Calculated properties

crystal	case	theory	remark	result
gaseous TaClBr⁻	triplet, anion of: bromochlorotantalum	r²SCAN-D4//ωB97X-D3(BJ)	the singlet is spin-contaminated, so the true gap is probably about twice this; a ground state's spin is unsure	relative electronic energy of the singlet (triplet = 0) -0.09 eV
gaseous RhCp(PMe3)	name: (cyclopentadienyl)(trimethylphosphine)rhodium	B2GP-PLYP-D3(BJ)//ωB97X-D3(BJ)	the singlet is spin-contaminated, so the true gap may differ much; a ground state's spin is unsure	relative electronic energy of the singlet (triplet = 0) 0.04 eV
gaseous TiI⁺	triplet, cation of: titanium monoiodide	r²SCAN-D4//ωB97X-D3(BJ)	the singlet is spin-contaminated, so the true gap is probably about twice this	relative electronic energy of the singlet (triplet = 0) 0.52 eV
gaseous Ru(O)H⁺	triplet, cation of: hydridooxoruthenium	PBE0-D3(BJ)//ωB97X-D3(BJ)	the singlet is spin-contaminated, so the true gap may differ much; a ground state's spin is unsure	relative electronic energy of the singlet (triplet = 0) 0.14 eV
gaseous BN	name: boron mononitride	PBE0-D3(BJ)//ωB97X-D3(BJ)	the singlet is spin-contaminated, so the true gap is probably about twice this	relative electronic energy of the singlet (triplet = 0) 0.16 eV
gaseous VH4⁺	triplet, rearranged, cation of: vanadium tetrahydride	PBE0-D3(BJ)//ωB97X-D3(BJ)	the singlet is spin-contaminated, so the true gap may differ much	relative electronic energy of the singlet (triplet = 0) 0.37 eV
gaseous TaHF2	name: difluorohydridotantalum	B2GP-PLYP-D3(BJ)//ωB97X-D3(BJ)	the singlet is spin-contaminated, so the true gap may differ much; a ground state's spin is unsure	relative electronic energy of the singlet (triplet = 0) 0.17 eV
gaseous V(O)H2⁻	triplet, anion of: dihydridooxovanadium	r²SCAN-D4//ωB97X-D3(BJ)	the singlet is spin-contaminated, so the true gap is probably about twice this	relative electronic energy of the singlet (triplet = 0) 0.19 eV
gaseous SF⁺	triplet, cation of: sulfur monofluoride	B2GP-PLYP-D3(BJ)//ωB97X-D3(BJ)	the singlet is spin-contaminated, so the true gap is probably about twice this	relative electronic energy of the singlet (triplet = 0) 0.43 eV
gaseous HfMe⁻	triplet, anion of: methylhafnium	PBE0-D3(BJ)//ωB97X-D3(BJ)	the singlet is spin-contaminated, so the true gap is probably about twice this; more diffuse functions might bind the anion more; the ion is at best metastable	relative electronic energy of the singlet (triplet = 0) 0.15 eV
gaseous BiPh	name: phenylbismuth	r²SCAN-D4//ωB97X-D3(BJ)	the singlet is spin-contaminated, so the true gap is probably about twice this	relative electronic energy of the singlet (triplet = 0) 0.30 eV
gaseous V(SH)4⁻	triplet, anion of: tetrakis(sulfanyl)vanadium	r²SCAN-D4//ωB97X-D3(BJ)	the singlet is spin-contaminated, so the true gap is probably about twice this	relative electronic energy of the singlet (triplet = 0) 0.63 eV
gaseous Zr(OEt)⁻	triplet, anion of: ethoxozirconium	B2GP-PLYP-D3(BJ)//ωB97X-D3(BJ)	the singlet is spin-contaminated, so the true gap is probably about twice this; spin-contaminated	relative electronic energy of the singlet (triplet = 0) 0.22 eV
gaseous Ni(MeCp)F	name: fluoro(methylcyclopentadienyl)nickel	ωB97M-V//ωB97X-D3(BJ)	the singlet is spin-contaminated, so the true gap is probably about twice this	relative electronic energy of the singlet (triplet = 0) 0.53 eV
gaseous Fe(CO)3(PH3)	name: tricarbonyl(phosphine)iron	r²SCAN-D4//ωB97X-D3(BJ)	a ground state's spin is unsure	relative electronic energy of the singlet (triplet = 0) 0.29 eV
gaseous TiF2(NH3)	name: amminedifluorotitanium	PBE0-D3(BJ)//ωB97X-D3(BJ)	the singlet is spin-contaminated, so the true gap is probably about twice this	relative electronic energy of the singlet (triplet = 0) 0.32 eV
gaseous Mo(EtCp)H2⁺	triplet, rearranged, cation of: (ethylcyclopentadienyl)dihydridomolybdenum	ωB97M-V//ωB97X-D3(BJ)	-	relative electronic energy of the singlet (triplet = 0) 0.35 eV; ΔE_el(triplet → quintet) 0.43 eV
gaseous Si(vinyl)⁻	triplet, anion of: vinylsilicon	r²SCAN-D4//ωB97X-D3(BJ)	the singlet is spin-contaminated, so the true gap is probably about twice this	relative electronic energy of the singlet (triplet = 0) 0.14 eV
gaseous WO(NH2)⁺	triplet, cation of: amidooxotungsten	B2GP-PLYP-D3(BJ)//ωB97X-D3(BJ)	the singlet is spin-contaminated, so the true gap may differ much; a ground state's spin is unsure	relative electronic energy of the singlet (triplet = 0) 0.15 eV
gaseous TaCl2Br2⁻	triplet, anion of: dibromodichlorotantalum	PBE0-D3(BJ)//ωB97X-D3(BJ)	the singlet is spin-contaminated, so the true gap is probably about twice this	relative electronic energy of the singlet (triplet = 0) 0.27 eV
gaseous TiHF2⁻	triplet, anion of: difluorohydridotitanium	B2GP-PLYP-D3(BJ)//ωB97X-D3(BJ)	the singlet is spin-contaminated, so the true gap may differ much	relative electronic energy of the singlet (triplet = 0) 0.21 eV
gaseous TaOBr	name: bromooxotantalum	r²SCAN-D4//ωB97X-D3(BJ)	the singlet is spin-contaminated, so the true gap may differ much; a ground state's spin is unsure	relative electronic energy of the singlet (triplet = 0) 0.03 eV
gaseous Se(OH)⁺	triplet, cation of: hydroxoselenium	r²SCAN-D4//ωB97X-D3(BJ)	the singlet is spin-contaminated, so the true gap is probably about twice this	relative electronic energy of the singlet (triplet = 0) 0.30 eV
gaseous MoCl4(OMe)⁻	triplet, anion of: tetrachloro(methoxo)molybdenum	ωB97M-V//ωB97X-D3(BJ)	the singlet is spin-contaminated, so the true gap is probably about twice this	relative electronic energy of the singlet (triplet = 0) 0.35 eV